Computed values

Compound & Symmetry & Case & Functional & Remark & Result \\
\hline
niobium(II) oxide & Pm-3m & $\mathrm{Fe_{Nb}}$ center, 1 in 12 & HSE06 & - & density of states within about 0.4 eV of the Fermi level 0.253 states/eV per atom; spin polarisation near the Fermi level 10.91 %; net spin moment of the cell 3.506 μB; largest spin moment on one atom 3.391 μB \\
CaLa2In & P4/mmm & neutral Ca vacancy, 32-atom cell & WC & - & density of states within about 0.4 eV of the Fermi level 1.190 states/eV per atom \\
Al$_{4}$Cu$_{2}$Ir & Cmmm & neutral $\mathrm{Va_{Ir}}$ center, 28-atom cell & HSE06 & - & density of states within about 0.4 eV of the Fermi level 0.192 states/eV per atom \\
Pt$_{3}$RhLa$_{2}$Si$_{4}$ & P-4m2 & $\mathrm{Ni_{Si}}$ center (site 3 of 3), 25% Ni & optB88-vdW & doubtful: the average over energy may be far from the value at the Fermi level itself, and can even change the other way & density of states within about 0.4 eV of the Fermi level 0.579 states/eV per atom \\
Ga$_{26}$InHf$_{9}$ & I-4m2 & - & PBEsol & - & density of states within about 0.4 eV of the Fermi level 0.276 states/eV per atom \\
Sc2Ag3 & I4/mmm & neutral Sc vacancy, 25-atom cell & HSE06 & - & density of states within about 0.4 eV of the Fermi level 0.492 states/eV per atom \\
Mg2Au2Ag & P4/mbm & - & LDA & doubtful & density of states within about 0.4 eV of the Fermi level 0.288 states/eV per atom \\
W$_{3}$Nb$_{2}$Si$_{3}$C$_{8}$ & P3m1 & $\mathrm{Ga_{Si}}$ center (site 1 of 3), 16.7% Ga & r²SCAN & - & density of states within about 0.4 eV of the Fermi level 0.417 states/eV per atom \\